Simulation summary

| formula | space group | functional | remark | result |
|---|---|---|---|---|
| barium thallium niobium oxide Ba2TlNbO6 | Fm-3m | mTASK | doubtful | hole mass (harmonic mean over directions) 0.598 m_e |
| Pb2NbN3 | C2/c | r2SCAN | - | computed smallest direct gap 1.678 eV |
| Cs2HfClBr5 | I4mm | PET-MAD-S 1.6 (machine-learned potential) | - | elastic constant C44 7.96 GPa; Poisson's ratio (Hill average) 0.274; longitudinal speed of sound in a polycrystal 2.081 km/s; transverse speed of sound in a polycrystal 1.162 km/s; elastic Debye temperature 117.2 K |
| ordered MgYRh2Sn0.5Si1.5 | C2/m | HSE06 | doubtful: it includes the strain energy of another functional's geometry | formation energy -0.95 eV per atom |
| Ta-Ni-Al compound TaNi4Al5 | P4/mmm | MACE-MPA-0 (machine-learned potential) | - | formation energy -0.59 eV per atom |
| GeSeTe | P3m1 | LDA | doubtful: it includes the strain energy of another functional's geometry | formation energy -0.03 eV per atom |
| Ti-Nb-Co-Ag compound TiNbCo4Ag2 | P-4m2 | LDA | - | volume 12.5 Å³ per atom |
| vanadium tungsten germanide VW4Ge3 | I4/mcm | v2-sregTM | doubtful: the average over energy may be far from the value at the Fermi level itself, and can even change the other way | density of states within about 0.4 eV of the Fermi level 0.528 states/eV per atom |